Computed values

| formula | space group | functional | mass density [g/cm³] | energy relative to competing phases [meV/atom] | E_coh [eV/atom] | electronic DOS g(EF) [per eV per atom] |
|---|---|---|---|---|---|---|
| Ni4 U1 Zn1 | F4̄3m | r2SCAN+rVV10 | 11.35 | -7 | 4.81 | 0.88 |